We ran r²SCAN on Ca3IrSi3 in Cmcm and found that its magnetic moment per atom is 0.0 μB/atom.